Computed values

formula	symmetry	case	method	calculated band gap [eV]
Au$_2$CaSrZn$_2$	P$\bar{3}$m1	(11$\bar{2}$0) slab, thickness t = 9.0 Å	hybrid DFT (HSE06)	0.0